With r2SCAN + spin-orbit coupling, we obtain for Li2Tl3Br5 (Immm) a r2SCAN gap with the coupling of 2.28 eV. With r2SCAN + spin-orbit coupling, we obtain for BaSrGa4O8 (Imm2) a r2SCAN gap with the coupling of 3.86 eV.